First-principles data

When the Sc_Hf–Ti_Hf center in ordered Hf₀.₅Zr₀.₅O₂ (Pc, No. 7) (polar orthorhombic phase, Hf and Zr in alternate (001) planes, charge 0, spin 1/2, about C1 symmetry, nucleus: Zr with 7 O at 2.02 to 2.29 Å, 2.28 Å from the atom with the most spin) is calculated with DD-PBE0 on HSE06 geometries (remark: hardly checked against measurements for such a metal; a lower, rearranged state exists; the isotropic part is numerically unsure by about 3 MHz; the isotropic part lacks core polarization), the ⁹¹Zr Fermi contact term A_iso is 7.07 MHz.
We ran DD-PBE0 on HSE06 geometries on the Sc_Zr defect in monoclinic zirconia (charge 0, spin 1/2, about C1 symmetry, nucleus: Zr with 7 O at 2.05 to 2.26 Å, 2.26 Å from the atom with the most spin) (remark: a lower, rearranged state exists; the isotropic part is numerically unsure by about 3 MHz; the isotropic part lacks core polarization) and found that its ⁹¹Zr Fermi contact term A_iso is 8.06 MHz.